Simulation summary

GeSi5N8 in Pm; GGA-PBE; directional harmonic mean hole mass ⟨1/m_h*⟩⁻¹ 1.111 m_e
Sc2GaN3 in Immm; PET-OMAD-S (machine-learned potential); atomic volume 10.6 Å³ per atom
Ti2Te2P in R-3m, sheet, layer number N = 1; optB88-vdW; ΔE_f -0.89 eV/atom
VHfTaSe6 in R3; PBE+D3(BJ); N(E) within ~0.2 eV of E_F 0.464 states/eV per atom; near-E_F spin polarization 42.33 %; maximum spin magnetic moment on a single atom 1.439 μB
TiTaTe4 in P-3m1, neutral tantalum-on-tellurium antisite (next to 3 Ta), vs. pure elements, 24 atoms/cell; vdW-DF-C09 (remark: doubtful: it includes the strain energy of another functional's geometry); formation energy E_f 2.65 eV
Zr2InN in P6_3/mmc, germanium atom occupying an indium lattice site, substituted fraction x = 1/8; GGA-PBEsol; cell parameter a 3.256 Å; c-axis lattice parameter 14.69 Å; avg. dopant–NN distance (12 neighbors) 3.140 Å; change in average atomic volume -1.150 %
AlB2N3 in I-4m2, (100) surface plane, thickness t = 6.8 Å; GGA-PBEsol; CBM depth below vacuum 4.01 eV
rock-salt ScN in Fm-3m, (001) surface, 13.6 Å film; GGA-PBE; average nearest-neighbor distance 2.216 Å; slab thickness between the outermost nuclei 11.20 Å; minimum nearest-neighbour distance 2.184 Å
LiAsF6 (lithium hexafluoroarsenate) in R-3, tin atom occupying an arsenic lattice site, substituted fraction x = 1/4; GGA-PBE; net μ_spin per cell 1 μB; maximum spin magnetic moment on a single atom 0.109 μB
PtTe in R-3m; PBE+D3(BJ); N(E) within ~0.2 eV of E_F 0.480 states/eV per atom; average Fermi velocity 8.214 10⁵ m/s
Y2O2Se (yttrium oxyselenide) in I4/mmm; GGA-PBEsol; directional harmonic mean hole mass ⟨1/m_h*⟩⁻¹ 0.537 m_e; largest normal-mode wavenumber at the simulation cell's Brillouin-zone center 624.5 cm⁻¹
η2-AlCu in C2/m, (010) surface, 4.0 Å film; LDA; E_surf 1.53 J/m²